Simulation summary

Calculations on the hafnium–magnesium complex (Hf_In–Mg_In) in bixbyite In2O3 (charge +1, spin 1/2, on the In site with 6 O at a mean 2.18 Å and the In site with 6 O at a mean 2.19 Å, about C1 symmetry, nucleus: In with 6 O at 2.12 to 2.32 Å, 4.82 Å from the atom with the most spin) with PBEsol on HSE06 geometries (remark: the isotropic part lacks core polarization) yield an isotropic part of the ¹¹⁵In hyperfine interaction of -73.8 MHz and a ¹¹⁵In anisotropic HF coupling A_aniso (A∥ = A_iso + 2A_aniso) of 2.71 MHz.